Computed values

When arsenic at the tungsten position in 2H-Te2W (sublattice concentration 1/8) is calculated with HSE06, the calculated occupied-unoccupied gap is 0.000 eV.
We ran r2SCAN on As6Ta5W in Amm2 and found that its mean Ta–neighbor distance (5 nearest neighbors) is 2.670 angstrom.
When selenium at the nitrogen position in zinc blende InN (sublattice concentration 1/16) is calculated with PBEsol (remark: doubtful), the ΔE_sub is -0.1 eV.
We ran r2SCAN on the (100) face of Co3Fe2Mn in Cmmm (8.3 Å thick film) and found that its surface formation energy is 2.5 J m⁻².
We ran SG4 on ThZr2O6 in C2/m and found that its CBM effective mass is 1.48 m_0.
We ran PBEsol on zinc at the gallium position (site 2 of 3) in Ga4IrLa2Pt3 in C222 (sublattice concentration 1/12) and found that its ΔE_sub is 0.5 eV.
We ran SOGGA on S substituting for Se (site 3 of 3) in WSe6ICl6 in P-1 (1 in 12) and found that its density of states within about 0.4 eV of the Fermi energy is 0.555 states/eV per atom.
When Ga substituting for Cd in Cs3CdBr5 in I4/mcm (1 in 4) is calculated with PBEsol+D3(BJ), the total spin magnetic moment of the cell is 1 Bohr magnetons and the maximum site-projected spin moment is 0.310 Bohr magnetons.
When ordered In0.75Al0.125Ga0.125Sb in Amm2 is calculated with PBEsol+D3, the mean atomic volume is 33 Å3/atom.
When Si2TaTi in R-3m is calculated with r2SCAN, the a-axis lattice constant is 3.604 angstrom, the c-axis length is 17.77 angstrom, the density ρ is 7.103 g/cm³, the nearest-neighbor distance averaged over all atoms is 2.546 angstrom and the minimum distance between any two atoms is 2.538 angstrom.
We ran r2SCAN on yttrium at the magnesium position in chalcopyrite As2MgSi in I-42d (sublattice concentration 1/16) and found that its ΔE_sub is 0.5 eV.
We ran HSE06 on the (110) face of Al4Co5W in P4/mmm (5.9 Å thick film) and found that its E_vac − EF is 4.6 eV.
We ran PET-MAD-S 1.6 (machine-learned potential) on the (111) face of Pt3Rh in Pm-3m (4.5 Å thick film) and found that its surface formation energy is 1.9 J m⁻².
When Au3In3BiSb2 in P3m1 is calculated with PBEsol, the a-axis lattice constant is 4.631 angstrom, the c-axis length is 12.12 angstrom, the density ρ is 10.24 g/cm³, the nearest-neighbor distance averaged over all atoms is 2.869 angstrom and the minimum distance between any two atoms is 2.825 angstrom.
We ran PBEsol on C2SiW in R3m and found that its mean atomic volume is 12 Å3/atom.
We ran r2SCAN on ordered Sn0.125Ge0.875 in Imm2 and found that its a-axis lattice constant is 4.084 angstrom, its unit-cell parameter b is 26.85 angstrom and its c-axis length is 7.089 angstrom.